crystal & system & method & remark & hole–dopant coupling strength (RMS matrix element × cell volume, Δk = 0.76 Å⁻¹, 0.24 eV from the VBM) [eV Å³] \\
\hline
HfS2 (P-3m1) with N on 5.56% of the S sites (1.7×10²¹ cm⁻³) & bulk layered crystal, periodic array of neutral dopants, at the undoped r2SCAN+rVV10 lattice, no spin-orbit coupling & TASK on r²SCAN+rVV10 geometries & not checked against measurements & 24 \\